Q: What does rev-vdW-DF2 give for the Baᵢ⁰ defect in trigonal ordered Ba₀.₅Sr₀.₅Al₂O₄ (P3̄1m, #162) (42-atom cell, μi = μi(pure element)) (remark: doubtful: it includes the strain energy of another functional's geometry)?
A: The defect formation enthalpy ΔHf is 5.44 eV.

Task: estimate the r2SCAN+rVV10 result for the V_Se⁰ defect (next to 2 Nb and 1 Pd) in monoclinic PdNb₂S₂Se₄ (C2/m, #12) (27-atom cell, μi = μi(pure element)).
Answer: defect formation enthalpy ΔHf 2.61 eV

Task: estimate the PBEsol result for the V_S⁰ defect (site 5 of 8) in monoclinic BeCdZn₂S₄ (Cm, #8) (32-atom cell, μi = μi(pure element)).
Answer: defect formation enthalpy ΔHf 2.52 eV

Q: What does PET-OMAD-S (machine-learned potential) give for the Te_Se⁰ defect (site 3 of 3) in triclinic ZnInGaSe₃Te (P1, #1) (35-atom cell, μi = μi(pure element))?
A: The defect formation enthalpy ΔHf is 0.53 eV.

Q: What does HSE06 give for a neutral Y interstitial in Y8CSe3S4 (R-3m) (32-atom cell, from the pure elements) (remark: doubtful: it includes the strain energy of another functional's geometry)?
A: The defect formation enthalpy ΔHf is 5.01 eV.

Q: What does PBEsol give for the V_Sc⁰ defect (next to 3 As and 3 Te) in rhombohedral Sc₈As₃Te₄S (R3̄m, #166) (32-atom cell, μi = μi(pure element))?
A: The defect formation enthalpy ΔHf is 2.39 eV.

Task: estimate the r2SCAN+SOC result for the Cu_Zn⁰ defect in tetragonal Cu₂ZnGaTe₄ (I4̄2m, #121) (32-atom cell, μi = μi(pure element)) (remark: doubtful: it includes the strain energy of another functional's geometry).
Answer: defect formation enthalpy ΔHf 0.91 eV

Task: estimate the r2SCAN+SOC result for a neutral Al vacancy in MgZr3Pt2PdAl2 (Cm) (27-atom cell, from the pure elements) (remark: doubtful: it includes the strain energy of another functional's geometry).
Answer: defect formation enthalpy ΔHf 2.49 eV